crystal, space group, system, functional, result
chalcopyrite CdSnSb2(110) surface, -, 18.4 Å slab, SCAN+rVV10, electron affinity 4.51 eV
NaBC(11-20) surface, "P63/mmc, no. 194", 7.0 Å slab, HSE, theoretical Eg 1.75 eV